Computed values

Formula & Space group & Method & Result \\
\hline
rhombohedral lanthanum ruthenium rhodium arsenide La$_4$Ru$_{12}$Rh$_3$As$_{49}$ & R$\bar{3}$ & r2SCAN & bulk modulus 130 GPa \\
monoclinic ordered In$_{0.5}$Al$_{0.5}$F$_2$ & C2/c & r2SCAN & theoretical density 4.50 g cm⁻³; formation energy ΔE$_{cp}$ relative to the most competing phases 22 meV atom⁻¹; cohesive energy 4.77 eV/atom \\
orthorhombic Sr$_3$Sn$_5$ intermetallic & Cmcm & r2SCAN & average vacancy-set energy 0.79 eV \\
Ta9As2S6 & P-62m & r2SCAN & cell volume per atom 18.0 Å³ per atom \\
monoclinic copper ruthenium bromide Cu$_2$RuBr$_5$ & Cm & revTPSS & cell volume per atom 24.4 Å³ per atom \\
trigonal CaCd$_5$As$_2$Cl$_6$ & P$\bar{3}$m1 & r²SCAN+rVV10 & shear modulus G 12 GPa; Young's modulus (Y) 32 GPa \\
Ag3In & P63/mmc & r2SCAN & formation energy per atom -0.05 eV/atom \\
V2O5 & P-3m1 & r2SCAN & shear modulus G 15 GPa; Young's modulus (Y) 40 GPa \\